Simulation summary

With HSE, we obtain for CdAl2SeTe3 in P1, triclinic (at the lattice parameters of ZnAl2SeTe3) a calculated band gap Eg of 2.66 eV.

Calculations on CsRbHCl in R3m, rhombohedral with HSE yield a calculated lowest direct band-gap energy E_dir of 4.506 eV.

With HSE, we obtain for IrCoCuAl in F-43m, cubic an elastic modulus C44 of 113.6 GPa, a highest spin moment of any atom of 1.810 μB and a ν_VRH of 0.334.

With GGA-PBEsol, we obtain for KLi2F3 in Immm, orthorhombic a lowest zone-centre optic mode frequency (negative when imaginary) of 125.9 1/cm, an average electronic part of the relative permittivity of 2.075 and a zero-frequency electronic refractive index (directional average) of 1.440.